Within GAM, neutral Vac_{Mg} in Mg3Y3Rh2Zn [P31m] (27-atom simulation cell) is found to have a density of states within about 0.4 eV of the Fermi level of 0.697 states/eV per atom.